At the HSE level, one N atom replacing one O atom in a-InGaZnO4 cooled at a rate of 3 K ps⁻¹ (per-site values, averaged) (remark: a learned potential made the glass; not checked against measurements, and a related check on crystals missed; the RPA puts such levels lower in energy) shows a (+1/-1) thermodynamic transition level below the conduction band edge of 0.94 eV.